First-principles data

ZnWN2 (#186) | HSE06 (remark: doubtful: it includes the strain energy of another functional's geometry) | formation enthalpy -0.34 eV per atom
Al2Se2S3 (#12) | rev-vdW-DF2 | direction-averaged hole mass m_h (harmonic mean) 0.397 m₀ | Voigt–Reuss–Hill shear modulus 15.44 GPa | Young's modulus E in the Hill approximation 38.21 GPa | largest normal-mode wavenumber at the simulation cell's Brillouin-zone center 473.4 cm^-1 | ν (Hill average) 0.238
MnFe2Ni2(110) (#123), 6.9-Å-thick slab | PBEsol (remark: doubtful) | density of electronic states g(E) within roughly 0.2 eV on either side of the Fermi level 1.275 states/eV per atom | spin polarisation in the vicinity of the Fermi level -36.06 % | largest atomic spin magnetic moment 3.848 μB
ordered Cd0.5Hg0.5Te(110) (#122), 13.8-Å-thick slab | r2SCAN | surface energy γ 0.21 J/m^2
Pb2HgSnSe4 (#10) | r2SCAN | density of electronic states g(E) within roughly 0.4 eV on either side of the Fermi level 0.171 states/eV per atom
V2MoAu (P4/nmm) | r2SCAN+SOC | theoretical band-gap energy 0.00 eV
Hf3Zr2Se7Te3 (#156), substitutional phosphorus on the selenium site (PSe) (site 6 of 7), 1 of 21 replaced | MS-B86bl (remark: doubtful: it includes the strain energy of another functional's geometry) | substitutional energy 1.36 eV
RbCrSnSe4 (#6) | r2SCAN | cell parameter a 6.533 Å | b 3.851 Å | c-axis length 8.547 Å
Y2PdGe(010) (#38), 5.8-Å-thick slab | HSE06 | theoretical band-gap energy 0.00 eV
RhCo4 (#139) | PBEsol+SOC | density of electronic states g(E) within roughly 0.2 eV on either side of the Fermi level 1.324 states/eV per atom | largest atomic spin magnetic moment 1.655 μB | max. abs. orbital moment on a single atom 0.070 μB
chalcopyrite MgSiAs2, substitutional ruthenium on the magnesium site (RuMg), 1 of 10 replaced | LAK | total spin magnetic moment of the cell 2 μB | largest atomic spin magnetic moment 1.363 μB
PdAu4Ag4(100) (#139), 8.6-Å-thick slab | EAM (force field) | surface energy γ 1.21 J/m^2